First-principles data

crystal	functional	remark	static dielectric constant
amorphous Hf86Al14 oxynitride with 49% N	r2SCAN	a learned potential made the glass	22.154